{"compound": "silicon carbide", "space_group": "F-43m", "system": "Si-site P impurity at the Lomer edge dislocation with C core, Burgers vector 1/2⟨110⟩, line along ⟨110⟩, glide plane (001), core structure: 5/7 ring, one defect per 12.3 Å of line", "method": "HSE06 on r2SCAN geometries", "remark": "not checked against measurements; the crystal between the cell's cores is strongly sheared", "most stable charge state (at the core, Fermi level at mid-gap) [e]": 1, "most stable charge state (in the bulk, Fermi level at mid-gap) [e]": 1}
{"compound": "Si", "space_group": "Fd-3m", "system": "interstitial As at the Frank partial of interstitial type, Burgers vector 1/3⟨111⟩, line along ⟨110⟩, fault plane (111), core structure: 5/7 ring, with every atom fourfold, one defect per 15.4 Å of line", "method": "HSE06 on r2SCAN geometries", "remark": "not checked against measurements", "most stable charge state (at the core, Fermi level at mid-gap) [e]": 1, "most stable charge state (in the bulk, Fermi level at mid-gap) [e]": 0.00, "transition level above the bulk valence band (+1/0, at the core) [eV]": 0.71, "transition level above the bulk valence band (+3/0, in the bulk) [eV]": 0.36, "transition level above the bulk valence band (0/-1, in the bulk) [eV]": 0.81}